formula; space group; system; method; remark; result; experimental value
rock-salt NaCl; Fm-3m; neutral Li interstitial, 32-atom cell, Na-rich; MACE-MPA-0 (machine-learned potential); -; formation energy -0.21 eV; -
ordered Ge0.5Si0.5C; R3m; neutral Ge on the C site (GeC) (next to 1 Ge and 3 Si), 28 atoms per supercell, pure elements as reference; PET-OMat-S (machine-learned potential); -; formation energy 2.99 eV; -
ordered WSe1.5Te0.5; P3m1; neutral W-site vacancy (VW) (next to 6 Se), supercell size: 24 atoms; PBE+D3(BJ); doubtful: the moment doesn't fit the electron count, so bands are partly filled on this k-mesh; "net spin moment of the cell 1.705 μB; largest spin moment on one atom 0.230 μB"; -
Al3Se2S; -; atomically thin sheet; LDA; -; formation energy -0.78 eV/atom; -
D023 zirconium trialuminide; I4/mmm; (100) slab, slab thickness = 6.0 Å; LDA; -; work function 4.46 eV; ZrAl3 (phase not stated): work function 3.31 eV (1400 K, approximate)
Cd2SSe; P3m1; (11-20) surface, 4.3 Å film; HSE06+D3(BJ); -; theoretical band gap 3.17 eV; -
SnCoAu2; P4mm; -; GGA-PBEsol; -; "lattice constant a 3.311 Å; lattice constant c 6.006 Å; density 14.41 g/cm³; mean distance to the nearest neighbour 2.720 Å; mean distance from Co to its 10 nearest neighbours 2.772 Å"; -
Ga6AsSb5; Cm; Si replacing Ga (SiGa) (site 6 of 6), 1/18 substitution; r²SCAN; -; "lattice constant a 15.86 Å; lattice constant b 4.289 Å; lattice constant c 10.21 Å; mean distance from the doped site to its 4 nearest neighbours 2.636 Å; change in volume per atom 0.273 %"; -
Ni3Co4Mn; P-4m2; Fe replacing Co (FeCo) (site 3 of 3), 6.25% Fe doping; GGA-PBEsol; -; "density of states within about 0.4 eV of the Fermi level 1.138 states/eV per atom; spin polarisation near the Fermi level -26.47 %; net spin moment of the cell 45.43 μB; largest spin moment on one atom 2.997 μB"; -
ZrMgLi2O4; I-4m2; -; r²SCAN; -; theoretical smallest direct gap 3.869 eV; -
Ag7Au; Pmm2; neutral Ag-site vacancy (VAg) (site 1 of 7), supercell size: 32 atoms; GGA-PBEsol; -; "mean outward shift of the defect site's first shell of neighbours -0.034 Å; largest shift of a host atom 0.070 Å"; -
PdPtSi2; P21/m; (010) slab, slab thickness = 5.4 Å; GGA-PBE; -; surface energy 1.35 J/m2; -
TaSTe; P-6m2; -; r²SCAN; doubtful; density of states within about 0.4 eV of the Fermi level 0.798 states/eV per atom; -
HfTiGe2; Amm2; (010) surface, 7.6 Å film; LDA; -; work function 4.12 eV; -
hexagonal antiperovskite Ba3NBi; -; -; RPBE; -; formation energy -0.70 eV/atom; -
half-Heusler BiPdCe; -; (110) slab, slab thickness = 4.9 Å; GGA-PBE; -; "mean distance to the nearest neighbour 2.747 Å; distance between the film's outermost nuclei 2.651 Å; shortest distance between two atoms 2.665 Å"; -
Sc3InAlN5; I4mm; -; GGA-PBEsol; -; formation energy -1.40 eV/atom; -
Ni3Fe; Fm-3m; -; PET-OMat-S (machine-learned potential); doubtful: the cell and its end members may not have kept one structure; energy of mixing from Fe and Ni in the Im-3m structure -32.56 meV/atom; -
ordered CdTe0.25Se0.75; P-43m; -; SevenNet-l3i5 (machine-learned potential); -; "shear modulus (Hill average) 12.86 GPa; Young's modulus (Hill average) 34.93 GPa; energy of mixing from CdTe and CdSe in the F-43m structure 9.329 meV/atom; Poisson's ratio (Hill average) 0.358; longitudinal speed of sound in a polycrystal 3.284 km/s; transverse speed of sound in a polycrystal 1.546 km/s"; -
Y3In2N5; R-3m; Pb substituting for In, 1 in 6; GGA-PBE; -; substitution energy 2.02 eV; -
ScTaO4 (scandium tantalate); P-1; (010) slab, slab thickness = 5.1 Å; revTPSS; -; theoretical band gap 2.69 eV; -
ordered Ga0.5Al0.5; C2/m; (100) slab, slab thickness = 18.9 Å; GGA-PBEsol; -; "mean distance to the nearest neighbour 2.832 Å; distance between the film's outermost nuclei 16.85 Å; shortest distance between two atoms 2.829 Å"; -
wurtzite AgBr; P63mc; (11-20) surface, 8.7 Å film; PBE0+D3(BJ); -; electron affinity 3.69 eV; AgBr (Fm-3m): electron affinity 3.5 eV
orthorhombic osmium diboride; -; neutral B interstitial (B_i), 24-atom simulation cell, Os-rich chemical potentials; GGA-PBEsol; -; formation energy 3.83 eV; -
WMoSi4; C2/m; (100) surface, 11.7 Å film; GGA-PBEsol; -; work function 4.50 eV; -
1T-HfSe2; P-3m1; sheet, 1 layer; LDA; -; cleavage energy 0.31 J/m2; -
ordered Ge0.5Si0.5O2; P21/c; (001) slab, slab thickness = 7.1 Å; GGA-PBE; -; "mean distance to the nearest neighbour 1.709 Å; distance between the film's outermost nuclei 6.587 Å; shortest distance between two atoms 1.632 Å"; -
LiGaSe2; -; (11-20) film, about 8 Å thick (on the ordered crystal's own axes), with Te for the outermost Se; r2SCAN+D4; -; theoretical smallest direct gap 1.594 eV; -
Li2InAlS4; I-4; neutral In-on-Al antisite, 32-atom cell; HSE06@PBE; -; "theoretical widest gap near the Fermi level 3.782 eV; theoretical gap between filled and empty levels 3.782 eV"; -
In2GaAlSe6; R3; -; GGA-PBE; doubtful; density of states within about 0.4 eV of the Fermi level 0.024 states/eV per atom; -
ordered GaP0.2As0.8; Cm; Se replacing As (SeAs) (site 1 of 4), 1/20 substitution; r²SCAN; -; "lattice constant a 13.22 Å; lattice constant b 3.995 Å; lattice constant c 9.764 Å; mean distance from the doped site to its 4 nearest neighbours 2.558 Å; change in volume per atom 1.118 %"; -
TiTa; Pm-3m; (110) slab, slab thickness = 11.6 Å; PW91; -; work function 4.56 eV; -